the gas-phase dissociative ionization e⁻ + ZnHI → ZnH + I⁺ + 2 e⁻ | CCSD(T)//ωB97X-D3(BJ) (remark: not checked against measurements) | thermochemical threshold energy at 0 K: 13.70 eV
gas-phase dissociative ionization e⁻ + As(NMe2)2 → As(NMe2)⁺ + NMe2 + 2 e⁻ | PBE0-D3(BJ)//ωB97X-D3(BJ) (remark: not checked against measurements) | thermochemical threshold energy at 0 K: 9.15 eV